- [Mo(H₂PO₄)(H₂O)₅]²⁺(aq), octahedral, quartet, ligand bound by 1 phosphoryl O, protonated at phosphoryl O ×2; ligand, in any protonation state: phosphate: ωB97M-V/SMD//B3LYP-D4 with 12 explicit outer waters total IAO charge on the outer water molecules 0.81 e
- [Ga(C₂H₇O₇P₂)(H₂O)₄]²⁺(aq), octahedral, singlet, ligand bound by 2 phosphoryl O, protonated at alcohol O and phosphoryl O ×3; ligand, in any protonation state: 1-hydroxyethane-1,1-diphosphonate: ωB97M-V/SMD//B3LYP-D4 with 12 explicit outer waters total IAO charge on the outer water molecules 0.90 e
- aqueous [Ce(H2PO4)(H2O)7]²⁺, square antiprismatic, doublet, ligand bound by 1 phosphoryl O, protonated at phosphoryl O ×2; ligand, in any protonation state: phosphate: ωB97M-V/SMD//B3LYP-D4 with 12 explicit outer waters total IAO charge on the outer water molecules 0.59 e
- aqueous [Cu(NH₃)(OH)(H₂O)₃]⁺ ion, square pyramidal, doublet: ωB97M-V/SMD//B3LYP-D4 with 12 explicit outer waters (remark: a structure keeps a stray imaginary mode) total IAO charge on the outer water molecules 0.20 e
- MoOCl(OH)₃(H₂O)⁻ (aq), doublet state, octahedral geometry: ωB97M-V/SMD//B3LYP-D4 with 12 explicit outer waters total IAO charge on the outer water molecules -0.21 e
- [Ru(C₉H₆NO)(H₂O)₄]²⁺(aq), octahedral, doublet, ligand bound by 1 phenolic O and 1 ring N; ligand, in any protonation state: 8-hydroxyquinolinate: ωB97M-V/SMD//B3LYP-D4 with 12 explicit outer waters total IAO charge on the outer water molecules 0.53 e
- [VF₅(H₂O)]²⁻ in aqueous solution, octahedral triplet, two unpaired electrons: ωB97M-V/SMD//B3LYP-D4 with 12 explicit outer waters total IAO charge on the outer water molecules -0.42 e
- aqueous [Zn(C2H7NO)(OH)(H2O)]⁺, tetrahedral, singlet, ligand bound by 1 alcohol OH and 1 amine N, protonated at coordinated alcohol O; ligand, in any protonation state: ethanolamine: ωB97M-V/SMD//B3LYP-D4 with 12 explicit outer waters total IAO charge on the outer water molecules 0.16 e